First-principles data

Compound; Space group; Functional; Stiffness coefficient c11 [GPa]; Stiffness coefficient c12 [GPa]; Stiffness coefficient c13 [GPa]; Stiffness coefficient c33 [GPa]; Stiffness coefficient c44 [GPa]; Stiffness coefficient c66 [GPa]
YHfPt6; P4/mmm; r2SCAN; 303; 170; 169; 300; 113; 117